Compound, Theory, Remark, Cation coordination number (mean), avg. bond length [Å], ΔEf [eV/atom]
amorphous 34.2Nb2O5·29.5WO3·26.8TiO2·9.4SiO2, r2SCAN+rVV10, a learned potential made the glass, 5.25, 1.900, -2.76
amorphous Nb87Ti13 oxide, r2SCAN+rVV10, a learned potential made the glass, 5.55, 1.952, -2.88